DFT results

When the recoil ejection of F from the surface of initially bare W(110), then modified (added F: 1.2 per nm²) (kick along the outward normal to the F atom, which has 2 F-W bonds to the surface and is outermost, 0.85 nm² cell at 0 K) is calculated with r2SCAN meta-GGA, the mean length of its F-W bonds to the surface (before the kick) is 2.13 Å, the net atomic charge from Bader analysis of the F atom about to be kicked is -0.70 e and the average Bader charge on the bonded W neighbours prior to recoil is 0.22 e.